First-principles data

Compound; System; Method; Remark; Zn 2p core-level binding energy shift relative to the Zn average in the defect-free film [eV]
non-crystalline In–Ga–Zn oxide with [In]:[Ga]:[Zn] = 3:2:1; "Zn atom (neighbours O at 2.00, 2.05, 2.06 and 2.09 Å; H at 1.70 Å; nearest metal Ga at 3.07 Å; 1.7 Å from the defect) at interstitial H (charge -1; as H on metal; nearest metals Zn at 1.7 Å, Zn at 1.8 Å, Ga at 3.1 Å, Zn at 3.1 Å and Ga at 3.2 Å)"; LAK ΔSCF on r2SCAN geometries; "not checked against measurements; a learned potential made the glass; usually not the lowest form at this charge; without the cell's charged background, about 0.2 eV higher per unit of positive charge"; -0.42
amorphous In-Zn-O with In:Zn = 1:2; "Zn atom (with a share of the trapped electrons; neighbours O at 1.93 and 2.00 Å; nearest metal Zn at 2.55 Å; 1.6 Å from the defect) at an O vacancy holding one H (charge -1; as H on metal; the missing O was bonded to 4 Zn; nearest metals Zn at 1.6 Å, Zn at 1.6 Å, Zn at 1.8 Å, Zn at 2.1 Å and Zn at 3.3 Å)"; HSE06 ΔSCF on r2SCAN geometries; "not checked against measurements; a learned potential made the glass; it may ionize in a larger cell; metals trap two of the electrons, and in HSE06 such forms are almost never as stable as charge +1; without the cell's charged background, about 0.2 eV higher per unit of positive charge"; 0.36
non-crystalline In–Ga–Zn oxide with [In]:[Ga]:[Zn] = 2:1:2; "Zn atom (neighbours O at 1.93, 1.95 and 1.99 Å; H at 1.65 Å; nearest metal Zn at 2.73 Å; 1.65 Å from the defect) at an O vacancy holding one H (charge -1; as H on metal; the missing O was bonded to 2 In and 2 Zn; nearest metals In at 2.0 Å, Zn at 2.0 Å, In at 2.1 Å, Zn at 2.3 Å and Ga at 3.4 Å)"; r2SCAN ΔSCF; "not checked against measurements; a learned potential made the glass; it may ionize in a larger cell; metals trap two of the electrons, and in HSE06 such forms are almost never as stable as charge +1; without the cell's charged background, about 0.2 eV higher per unit of positive charge"; 0.13
non-crystalline In–Ga–Zn oxide with [In]:[Ga]:[Zn] = 2:1:3; "Zn atom (neighbours O at 1.90, 1.93, 1.98 and 2.43 Å; nearest metal Zn at 2.82 Å; 3.81 Å from the defect) at an O vacancy (charge +2; the missing O was bonded to 2 Ga and 1 Zn; nearest metals Ga at 1.4 Å, Zn at 2.2 Å, Ga at 2.5 Å, Zn at 2.7 Å and Zn at 2.8 Å)"; r2SCAN ΔSCF; "not checked against measurements; a learned potential made the glass; includes a lasting rearrangement of the glass; without the cell's charged background, about 0.2 eV higher per unit of positive charge"; 0.50